Calculated properties

Se_{O} in monoclinic ZrO2 (charge -1, spin 1/2, on the O site with 3 Zr at a mean 2.09 Å, about C1 symmetry, nucleus: Zr with 7 O at 2.06 to 2.31 Å, 5.59 Å from the atom with the most spin) was studied in r2SCAN on HSE06 geometries, where its ∫(ρ↑ − ρ↓) dV over the atom's Voronoi cell equals 0.006 electrons.
the gas-phase dissociative ionization e⁻ + Ru(NH2)(hfac)(CO)2 → Ru(hfac)(CO)2 + NH2⁺ + 2 e⁻ (hfac: hexafluoroacetylacetonato) was studied in B2GP-PLYP-D3(BJ)//ωB97X-D3(BJ) (remark: not checked against measurements), where its 0 K thermochemical threshold energy equals 13.32 eV.